Calculated properties

Compound, Symmetry, System, Theory, Average volume per atom [Å³ per atom]
ordered GaP₀.₅As₀.₅, "P3m1, No. 156", -, PET-MAD-S 1.6 (machine-learned potential), 21.5
BaPbTi2O6, Amm2, -, SevenNet-l3i5 (machine-learned potential), 13.3
BaCaLuAsO6, F-43m, -, PBE, 13.2
PbZr₃O₄F₆, "Fm-3m, No. 225", at 12 GPa, r2SCAN+rVV10, 10.9
Ta₃C₂Si, "P6₃/mmc, No. 194", -, PBEsol, 12.6
ordered SnS₀.₅Te₀.₂₅Se₀.₂₅, "Pm, No. 6", -, LDA, 25.7
ScPb₂NbO₆, "Amm2, No. 38", -1.5% biaxial strain in the (001) plane, MS2, 13.7
AgCuGa2Se4, I-4, -, PBE, 24.2